DFT results

Hf substituting for Ca in CaY2Al9 (space group R-3m) (1 in 4) was studied in r²SCAN+SOC (remark: doubtful: it includes the strain energy of another functional's geometry), where its substitution energy E_sub equals 1.2 eV. Ta-site Ti (site 1 of 4) in C₅Nb₂Ta₈ (space group P-1, #2) (1 in 16) was studied in PBEsol, where its substitution energy E_sub equals -0.1 eV. Within AM05, Ir-site Ru in IrMgTaZn (space group F-43m, #216) (1 in 8) (remark: doubtful: it includes the strain energy of another functional's geometry) is found to have a substitution energy E_sub of 0.9 eV. Hf-site Re in AlB2-type hafnium diboride (space group P6/mmm, #191) (1 in 8) was studied in r2SCAN, where its substitution energy E_sub equals 3.9 eV. Co-site Ta in L12-ordered CoPt₃ (1 in 8) was studied in AM05 (remark: doubtful: it includes the strain energy of another functional's geometry), where its substitution energy E_sub equals -2.6 eV. Within HSE06, Cs-site Ba in Cl₂Cs₂F₄Pt (space group I4/mmm, #139) (1 in 8) (remark: doubtful: it includes the strain energy of another functional's geometry) is found to have a substitution energy E_sub of -1.7 eV. Within LDA, V substituting for Mo (next to 2 S and 4 Te) in TiMo3S2Te6 (space group Pm) (1 in 6) (remark: doubtful: it includes the strain energy of another functional's geometry) is found to have a substitution energy E_sub of -0.1 eV. Within PET-MAD-S 1.6 (machine-learned potential), Au-site Pt (14-fold site) in Au₈BaZn₄ (space group C2/m, #12) (1 in 16) (remark: doubtful) is found to have a substitution energy E_sub of -0.1 eV.